compound  system  method  remark  mean Cu-C bond length between added atoms and the substrate [Å]  mean Cu-Si bond length between added atoms and the substrate [Å]
fcc copper (111) surface beneath a thin melt-quenched layer of SiC  surface cell of 89 Å², layer of 43 atoms/nm², ensemble average over 2 samples  DFT (r2SCAN)  a learned potential made the layer  2.14  2.48